1. film of cubic ZrO2(110) on NiWO4(120): r2SCAN+rVV10 with HSE06 band edges VBM of ZrO2 relative to NiWO4 0.337 eV, CBM of ZrO2 relative to NiWO4 1.45 eV